Computed values

G₀W₀@r²SCAN (with r²SCAN's spin-orbit coupling added) gives Zr2VW2ReO16 in #1 a calculated min. direct gap (G0W0, incl. SOC) of 4.06 eV and a calculated G0W0+SOC direct–fundamental gap difference of 0.03 eV.
G₀W₀@r²SCAN (with r²SCAN's spin-orbit coupling added) gives NaLi2TaO4 in #15 a calculated min. direct gap (G0W0, incl. SOC) of 7.32 eV and a calculated G0W0+SOC direct–fundamental gap difference of 0.01 eV.
G₀W₀@r²SCAN (with r²SCAN's spin-orbit coupling added) gives Be2Ge2AsP3 in Pc a calculated min. direct gap (G0W0, incl. SOC) of 1.85 eV and a calculated G0W0+SOC direct–fundamental gap difference of 0.30 eV.
G₀W₀@r²SCAN (with r²SCAN's spin-orbit coupling added) predicts that Cs2S2 in #71 has a calculated min. direct gap (G0W0, incl. SOC) of 4.14 eV and a calculated G0W0+SOC direct–fundamental gap difference of 0.21 eV.